Calculated properties

A (110)-oriented surface of Ba$_{2}$CuZn [Amm2] (9.8 Å film) was studied in HSE12, where its work function Φ equals 2.38 eV.
A neutral Rh vacancy (site 1 of 3) in Ti4Rh5Cu [P4/mmm] (40-atom cell, from the pure elements) was studied in r²SCAN+SOC (remark: doubtful: it includes the strain energy of another functional's geometry), where its E$_{f}$ equals 2.09 eV.
Within r²SCAN+D3(BJ), a neutral Hf vacancy defect (site 1 of 4) in Hf$_{4}$ZrSSe$_{9}$ [P3m1] (45-atom cell) (remark: doubtful: the moment doesn't fit the electron count, so bands are partly filled on this k-mesh) is found to have a net spin magnetization integrated over the cell of 2.25 μB and a largest local magnetic moment (spin contribution) of 0.298 μB.
A (10$\bar{1}$1)-oriented surface of MgNi$_{2}$In$_{4}$ [R$\bar{3}$m] (11.1 Å film) was studied in r²SCAN, where its density of states within about 0.2 eV of the Fermi energy equals 0.534 states/eV per atom.
A (001)-oriented surface of vanadium(III) oxyfluoride (VOF) [Pnma] (10.3 Å film) was studied in LDA, where its largest local magnetic moment (spin contribution) equals 2.048 μB.
A neutral Pt-on-Si antisite (8-fold site) in Mg2Pt4AlSi3 [P-4m2] (40-atom cell, from the pure elements) was studied in r²SCAN, where its E$_{f}$ equals -1.06 eV.
Within GAM, the (101) surface of Zr4TiZn [P4/mmm] (6.0 Å film) is found to have a work function Φ of 3.34 eV.
Within EAM (force field), W$_{5}$Ag$_{2}$ [C2/m] is found to have a G$_{VRH}$ of 96.16 GPa, a polycrystalline Young's modulus (Hill) of 251.8 GPa, a VRH Poisson's ratio of 0.309, a longitudinal wave velocity of the polycrystalline aggregate of 4.643 km s⁻¹, a speed of sound (shear waves, polycrystal) of 2.441 km s⁻¹ and a Debye temperature (elastic) of 318.0 K.
Within r²SCAN, HfZrPd$_{2}$Ge$_{2}$ [Pmn2$_{1}$] is found to have a formation energy per atom of -0.91 eV/atom.
Within r²SCAN, Rh on the Sc site in rocksalt scandium(III) nitride (1 in 27) is found to have a unit-cell edge length a of 4.485 Å, an average distance from the dopant site to its 6 nearest neighbors of 2.241 Å and a lattice volume change on a per-atom basis of -0.838 %.
Within WC, a (010)-oriented surface of SrGaTaO$_{5}$ [C2/c] (9.2 Å film) is found to have an electron affinity of 4.01 eV.
A neutral Nb-on-Ti antisite in Ti4Nb4Rh [I4/mmm] (27-atom cell, from the pure elements) was studied in r²SCAN, where its E$_{f}$ equals 0.04 eV.
Cd2SeTe [P4/nmm] was studied in vdW-DF3-opt2, where its density of states within about 0.2 eV of the Fermi energy equals 0.357 states/eV per atom.
Within LDA, Sb on the Te site in Pd$_{7}$SnP$_{2}$Te$_{2}$ [I4/mmm] (1 in 4) (remark: doubtful: the average over energy may be far from the value at the Fermi level itself, and can even change the other way) is found to have a density of states within about 0.4 eV of the Fermi energy of 0.395 states/eV per atom.
Within r²SCAN+SOC, the (111) surface of Fr2TaCl6 [Fm-3m] (12.0 Å film) is found to have a density of states within about 0.2 eV of the Fermi energy of 1.103 states/eV per atom.
Within rev-vdW-DF2, a 2D sheet of CdSn$_{5}$O$_{6}$ [Pm] (2 layers) is found to have a cleaving energy of 0.48 J m⁻².